Computed values

HSE06 run on near-interface oxygen vacancy in a-La2O3/a-SiO2, distance to interface 1 = 6.1 Å, in a-La2O3, La coordination number 4 (remark: one site in one model; a metastable level; the glass itself may hold the carrier; includes a wider rearrangement of the stack; not converged with the cell's size; this method missed its lab check) finished: Fermi level above the amorphous La2O3 VBM at which charge states +1 and -1 have equal formation energy = 3.94 eV
r²SCAN run on near-interface oxygen vacancy in a-La2O3/a-HfO2, distance to interface 2 = 4.1 Å, in a-HfO2, Hf coordination number 3 (remark: one site in one model; the glass itself may hold the carrier; the same calculation in HSE06 missed its lab check) finished: Fermi level above the amorphous La2O3 VBM at which charge states 0 and -2 have equal formation energy = 3.48 eV